Calculations on an O atom (bonded to 1 In, 2 Ga and 1 Zn; 3.71 Å from the defect) at an O vacancy holding two H (charge 0; as two H on metals; the missing O was bonded to 3 Zn; nearest metals Zn at 1.6 Å, Zn at 2.1 Å, Zn at 2.3 Å, Zn at 3.1 Å and In at 3.7 Å) in InGaZnO4 (amorphous, quench rate = 270 K/ps) with HSE06 on r²SCAN geometries (remark: such values missed their lab check; a learned potential made the glass) yield an electric quadrupole coupling constant C_Q of the O-17 nucleus of 3.29 MHz.

With ωB97M-V//ωB97X-D3(BJ), we obtain for the gas-phase dissociative electron attachment e⁻ + 2-C4F6 → CF3CCCF2 + F⁻ (parent molecule: hexafluoro-2-butyne) (remark: not checked against measurements) a thermodynamic threshold (T = 0 K) of 1.57 eV.

With HSE06, we obtain for Te on O's site in alpha-quartz SiO2 [P3221] (in its lowest form at each charge) (remark: not checked against measurements) a (+/0) donor level above the valence band of 2.75 eV, a pressure coefficient of ε(+1/0) − EV of 109 meV/GPa and a pressure dependence of the (+1/0) level depth below EC, d(EC − ET)/dP of -4 meV/GPa.

With transition-state theory on RPBE with r²SCAN+rVV10's prefactor, we obtain for a single Cu adatom on the Ru(0001) surface whose outermost layer is one-quarter Ti (remark: not checked against measurements; the added element's arrangement is assumed) an adatom hop rate per path along the easy diffusion direction at 25 °C of 3.5e+06 s⁻¹, an adatom hop rate per path along the easy diffusion direction at 100 °C of 5.2e+07 s⁻¹, an adatom hop rate per path along the easy diffusion direction at 250 °C of 1.1e+09 s⁻¹ and an adatom hop rate per path along the easy diffusion direction at 400 °C of 6.1e+09 s⁻¹.

With PBEsol on r²SCAN geometries, we obtain for an extra lanthanum atom in phosphosilicate glass with a 1:8 P-to-Si ratio (charge +3, Fermi level at mid-gap, mean over cells' lowest sites) (remark: not checked against measurements; the glass is a bond-switching model) an insertion energy relative to bulk La of -0.93 eV and a solution energy relative to a free La atom of -5.67 eV.

Calculations on an H atom (neighbours Ga at 1.68 Å (which has 3 O), Zn at 2.01 Å (3 O); nearest O at 2.77 and 2.88 Å) at an O vacancy holding one H (charge +1; as H on metal; the missing O was bonded to 1 In, 1 Ga and 2 Zn; nearest metals Ga at 1.8 Å, Zn at 2.0 Å, Zn at 2.4 Å, In at 2.6 Å and Zn at 3.5 Å) in amorphous phase of In-Ga-Zn-O with 2:1:3 cation stoichiometry with r²SCAN (remark: such values missed their lab check, which had only other elements; a learned potential made the glass) yield a C_Q(²H) of 0.051 MHz and an asymmetry parameter of the nuclear quadrupole interaction of 0.14.

With LAK on r²SCAN geometries, we obtain for a Ga atom (neighbours O at 1.83, 1.84 and 1.88 Å; nearest metal Zn at 2.89 Å; 1.74 Å from the defect) at an O vacancy (charge +1; the missing O was bonded to 1 In, 1 Ga and 1 Zn; nearest metals Ga at 1.7 Å, In at 1.9 Å, Zn at 2.0 Å, Ga at 3.2 Å and Zn at 3.5 Å) in amorphous In-Ga-Zn oxide (In:Ga:Zn = 2:1:1) (remark: not checked against measurements; a learned potential made the glass; the isotropic part lacks core polarization; this form is never the stable one in HSE06) an isotropic hyperfine parameter for ⁶⁹Ga of 728 MHz, a smallest-magnitude principal value of the ⁶⁹Ga hyperfine tensor of 683 MHz, a ⁶⁹Ga hyperfine principal value (intermediate in magnitude) of 685 MHz and a principal value of A(⁶⁹Ga) with the largest magnitude of 817 MHz.

With RPBE//rev-vdW-DF2, we obtain for the dissociation of adsorbed WO(OH) into adsorbed WO2 and H on W(110) (remark: this method puts whole depositions too far uphill) a ΔEr (each adsorbed species calculated separately) of -0.73 eV.

With r²SCAN-D4//ωB97X-D3(BJ), we obtain for the gas-phase dissociation MoF5(SMe) → MoF4(SMe) + F (remark: not checked against measurements) a bond dissociation energy (BDE) at 0 K of 3.51 eV.

Calculations on the initial uptake of MoCl5 after the inhibitor bis(dimethylamino)dimethylsilane (100 Pa; a full layer wherever it stays) on disordered RuO2 layer on Ru(0001), with 3.8 OH per nm² (a model of ruthenium's native oxide) versus amorphous SiO2 with 4.1 OH per nm² (precursor at 10 Pa) with transition-state theory on optB88-vdW//r²SCAN+rVV10 (no better than guessing on published processes) (remark: r2SCAN+rVV10 missed its lab check on sticking probabilities; first steps on ideal surfaces, not a film's selectivity; one patch of a glass that a learned potential made; the limits are for a further step that takes 1 s or no time; the slab has a lower form; this approach missed its lab check on selectivity; uptake on oxidised Ru is rough) yield a log₁₀ of uptake rate on oxidized Ru over SiO2 (lower limit, 250 °C) of 4.2 and an upper limit of log10 of the uptake rate on oxidized Ru over that on SiO2 at 250 °C of 6.6.

Calculations on the reaction [CH3O]* + Ru(dmbd)(CO)3 → [CH3O]Ru(dmbd)(CO)2* + CO (Ru(dmbd)(CO)3 = tricarbonyl(2,3-dimethylbutadiene)ruthenium) at a full inhibitor layer of trimethoxy(propyl)silane (bound by Si(nPr)(OMe)3 → SiC5H13O2* + CH3O*; 1.7 per nm²) on clean TiN (100) facet (1.78 nm² cell, gas at 10 Pa) with transition-state theory on rev-vdW-DF2//r²SCAN+rVV10 (remark: not checked against measurements; its electronic state is in doubt; with estimated vibrations) yield an activation energy of the reaction from the adsorbed state, from the local Arrhenius slope at 250 °C of 2.55 eV and a log10 of the rate constant from the adsorbed state in s⁻¹ at 250 °C of -12.8.

With r²SCAN+rVV10, we obtain for the reaction Sb (adatom) + Si (top layer) → Sb (top layer) + Si (adatom) (an adatom's exchange into the top layer) on clean Si(001)-(2×1) (2.36 nm² cell) (remark: a bare dimer is flat rather than buckled in some state; other bonds change too) a zero-point energy correction to the reaction energy of -0.02 eV.

With r²SCAN+rVV10//rev-vdW-DF2, we obtain for the reaction MoH2Cp2* → MoHCp2* + H* on Mo(110) precovered with 6.8 O per nm² (1.75 nm² cell) (remark: the same calculation in rev-vdW-DF2 missed its lab check on clean surfaces' barriers) an apparent activation energy relative to the gas-phase reactant of -3.97 eV and an ETS(covered) − ETS(clean), both relative to the gas phase of 0.64 eV.

Calculations on the reaction MoCl5 → MoCl4* + Cl* at a full inhibitor layer of aniline (bound by aniline → C6H6N* + H*; 2.7 per nm²), less one molecule per cell, on bare NiSi(010), in the setting Pnma, whose b is the shortest axis (1.13 nm² cell) with rev-vdW-DF2//r²SCAN+rVV10 (remark: not checked against measurements; other bonds change too; the slab has a lower form) yield a final-state energy with products adsorbed, relative to reactants at infinite separation of -3.17 eV.

With PBE0-D3(BJ), we obtain for gaseous ZrHCl3 a central-atom-to-ligand Zr-H distance of 1.824 Å, a central-atom-to-ligand Zr-Cl distance of 2.316 Å, an intrinsic atomic orbital partial charge on the central zirconium of 1.24 e and a Bader partial charge on the Zr centre of 2.30 e.

With PBEsol ΔSCF on r²SCAN+rVV10 geometries, we obtain for a surface N atom (bonded to H and Si, and to C of the adsorbate; 0.4 Å below the adsorbate-free surface's top heavy atom) beside reacted butanal (inserted into a surface Si-N bond) on a-Si3N4 surface at coverages of 4.3 nm⁻² for NH2 and 4.3 nm⁻² for NH (coverage 0.86 per nm²) (remark: its lab check passed, but had no case like this; one small patch, and a learned potential made the glass; the surface is metastable, as it has a lower form; other products may be lower) a N 1s BE (vs. E_vac of the adsorbate-free surface, one-point calibration to experiment) of 402.14 eV and an EB(N 1s) − EB(substrate N 1s) of 0.98 eV.